Simulation summary

Cu₂CdSnS₃Se (Cm, #8), Sb at the Sn position, 1 in 4
functional: PBEsol
substitution energy E_sub: 1.22 eV

2H-CuAlO2 (P63/mmc), Bi substituting for Cu, 1 in 8
functional: LDA
remark: doubtful: it includes the strain energy of another functional's geometry
substitution energy E_sub: 1.10 eV

Ti₆Pb₂O (P-3m1, #164), Ge at the Pb position, 1 in 6
functional: r²SCAN
substitution energy E_sub: -0.98 eV

ReSTe (F-43m, #216), Ge at the Re position, 1 in 16
functional: r²SCAN
remark: doubtful
substitution energy E_sub: 1.65 eV